DFT results

Q: What does rev-vdW-DF2//r²SCAN+rVV10 give for the reaction C2H5* → C2H5(g) (desorption of a radical) at a surface Ga atom on otherwise uncovered (110) surface of GaSb (nothing adsorbed on one neighboring Sb, simulation cell of 1.58 nm²) (remark: not checked against measurements)?
A: The energy cost of desorption is 1.47 eV.

Q: What does RPBE//r²SCAN+rVV10 give for the reaction Sn(SCH3)* + F* + CH3SH(g) → Sn(SCH3)2* + HF(g) at a top Sn atom (originally bonded to 6 F) on SnF4(001) (1.65 nm² cell) (remark: not checked against measurements; a state may be metastable)?
A: The reaction energy ΔE for taking up the ligand is 0.65 eV.

Task: estimate the PBEsol result for interstitial Cu in C in Fd-3m (neutral, 1 unpaired electron) (remark: rough, as its electronic state depends on the k-points).
Answer: shortest Cu–C interatomic distance 1.67 Å, distance between Cu and its 2nd closest neighboring C atom 1.72 Å, distance between Cu and its 3rd closest C neighbor 1.75 Å, interatomic distance r(Cu–C) to the 4th closest C atom 1.77 Å, interatomic distance r(Cu–C) to the 5th closest C atom 1.81 Å and interatomic distance r(Cu–C) to the 6th closest C atom 1.87 Å

Task: estimate the r²SCAN+rVV10 result for the reaction Ge-O + HCl → Ge-Cl + H-O of one molecule with one Ge-O bond in GeO₂ with an amorphous structure (pre-reaction complex at a representative 1.74 Å Ge–O bond, attacked Ge coordinated by 4 O, leaving O by 2 Ge at 126° to that bond) (remark: a learned potential made the glass).
Answer: distance between the attacked Ge and the leaving O 1.76 Å, distance between the attacked Ge and the Cl of the molecule 3.72 Å, Cl(molecule)–H(transferred) distance 1.30 Å and distance between the leaving O and the transferred H 1.98 Å

Q: What does TASK on r²SCAN geometries give for cubic BN (F-43m) containing 5.3×10²¹ cm⁻³ substitutional C on B sites (6.25% site fraction) (periodic doping, neutral charge state, lattice vectors held at pristine r2SCAN values, 3m symmetry at the dopant, SOC off) (remark: not checked against measurements; the valence band edge is ill-defined)?
A: The mean energy of the minority-spin C p level in the conduction band (above the valence band edge) is 5.84 eV, the bottom of the minority-spin C p level in the conduction band (above the valence band edge) is 5.10 eV, the top of the minority-spin C p level in the conduction band (above the valence band edge) is 6.10 eV, the filling of the minority-spin C p level in the conduction band is 0.0 % and the share on C of the minority-spin C p level in the conduction band is 43 %.

Q: What does HSE06 give for a ruthenium-on-gallium substitution (Ru_Ga) in hexagonal gallium(III) nitride (charge 0, spin 1/2, about Cs symmetry, nucleus: Ru with 4 N at 2.00 to 2.04 Å, part of the defect and with the most spin)?
A: The Voronoi spin population of the atom is 0.702 electrons, the local s-channel spin population (PAW-sphere projection) is 0.002 electrons, the site-projected net spin of p character (PAW sphere) is 0.024 electrons and the atomic d spin population ρd (PAW sphere) is 0.605 electrons.

Task: estimate the r2SCAN result for a Ti atom (bonded to 4 N at 2.07 to 2.15 Å and 1 O at 2.14 Å; bonded to the added N; in the electrode's outer plane that the polarization points towards) at interstitial N (1.4 Å outside the electrode's outer plane that the polarization points towards) in a stack of orthorhombic Hf0.5Zr0.5O2 between TiN(111) electrodes (remark: one small model of the interface; the stack's own moments are left out).
Answer: ground-state net Bader charge on the titanium atom 1.44 e

Q: What does HSE06 ΔSCF on r²SCAN+rVV10 geometries give for a surface Hf atom (bonded to 7 O and F; 5.5 Å below the adsorbate-free surface's top heavy atom) beside intact adsorbed NMe3 on fluorinated (1̄11) facet of m-HfO₂ (θ_F = 18.3 nm⁻²) (at a coverage of 0.76/nm²) (remark: its lab check passed, but had no case like this; the surface is metastable, as it has a lower form; a bond of the surface opens; less sure for a transition metal in a compound)?
A: The Hf 4f7/2 chemical shift referenced to the substrate's own Hf 4f7/2 line is 0.12 eV.

Task: estimate the ωB97X-D3(BJ) result for the gas-phase oxidative addition Ru(CH3)Cp(CO) + Cl2 → Ru(CH3)CpCl2(CO).
Answer: Hirshfeld atomic charge on ruthenium in reactant 1 0.32 e, r_Cl–Cl (reacting bond, reactant 2) 1.98 Å, Mayer bond order for the Cl-Cl bond of the second reactant that undergoes reaction 1.10 and Hirshfeld partial charge on Cl at the reaction site of the second reactant 0 e

Q: What does rev-vdW-DF2 give for the band of the C-C stretch of CH bonded to two C and Ir (mixed with the bend of CH bonded to two C and Ir; the lower in wavenumber of 2 such; one mode per cell) at the reacting site after the step RuCp2 → Ru(C5H5)* + C5H5* on Ir(111) covered by a quarter monolayer of fcc-hollow O in a (2×2) structure (A_cell = 1.0 nm²) (remark: the product may have lower forms)?
A: The average length of the stretching bonds is 1.479 Å.

Q: What does LAK on r²SCAN geometries give for an H atom (neighbours Ga at 1.65 Å (which has 3 O), Ga at 1.80 Å (4 O); nearest O at 2.61 and 2.64 Å) at an O vacancy holding one H (charge -1; as H on metal; the missing O was bonded to 1 In and 2 Ga; nearest metals Ga at 1.9 Å, Ga at 1.9 Å, Zn at 3.0 Å, Ga at 3.1 Å and Ga at 3.2 Å) in amorphous In-Ga-Zn oxide (In:Ga:Zn = 1:2:1) (remark: such values missed their lab check, which had only other elements; a learned potential made the glass; it may ionize in a larger cell; metals trap two of the electrons, and in HSE06 such forms are almost never as stable as charge +1; includes a lasting rearrangement of the glass)?
A: The NQCC C_Q for ²H is 0.079 MHz and the η (EFG) is 0.29.

Q: What does r2SCAN give for fluorine trapped by the vanadium vacancy in divanadium nitride (V₂N) in P3̄1m, No. 162 (3 V and 1 N around the F atom, energy to form the vacancy counted, F₂ gas as the F source, removed V placed in a pure V reservoir) (remark: not checked against measurements)?
A: The E_sol (no ZPE) is 0.10 eV and the dissolution energy including zero-point vibrational energy is 0.13 eV.